First-principles data

Y2MoO6 [P2_12_12_1] by r2SCAN -> shear modulus 51 GPa, Young's modulus 136 GPa
Hf5ZrOs4(0 0 1) surface [P4/mmm] by the study of adsorption in HSE06 (starting from r²SCAN's structures) (remark: on one of two sides that nearly tie) -> adsorption energy of H by HSE06 -1.057 eV